DFT results

The Br_i defect in rhombohedral At5Br3K8 (R-3m) was studied in r2SCAN+rVV10 with HSE06 band edges, where its transition level above valence band (+1/0) equals 1.46 eV, its transition level below conduction band (+1/0) equals 2.56 eV, its transition level above valence band (0/-1) equals 1.91 eV and its transition level below conduction band (0/-1) equals 2.11 eV.
Within DFT (r2SCAN), a (11-20)-oriented surface of hexagonal Mg8N6Zn (P63/mcm) (Mg6N3 termination above Mg4Zn2N6) is found to have a filled surface states above valence top of 0.69 eV, an empty surface states below conduction bottom of 0.31 eV and a tensile surface stress averaged over directions of 0.8 N/m.